Compound; System; Method; Remark; Binding energy E_b of the carbon 1s level with respect to the vacuum level of the surface without adsorbates (calibrated to one measured line) [eV]
amorphous SiO2 with 4.1 OH per nm²; "C atom (in C3H9OSi; bonded to 3 H and Si) of the adsorbed product of the step O-H* + SiHMe(OEt)2 → O-SiHMe(OEt)* + EtOH, coverage 0.69 per nm²"; HSE06 ΔSCF on r²SCAN+rVV10 geometries; "its lab check passed, but had no case like this; one small patch, and a learned potential made the glass; the surface is metastable, as it has a lower form; the product may have lower forms"; 290.01